According to r²SCAN, W_Al at the Σ5 (310)[001] STGB of CsCl-type RhAl (substitutional at an Al site 1.9 Å from the GB plane, one solute per 0.84 nm²) (remark: not checked against measurements) has a segregation energy from a substitutional site in bulk RhAl (negative if bound) of -1.19 eV.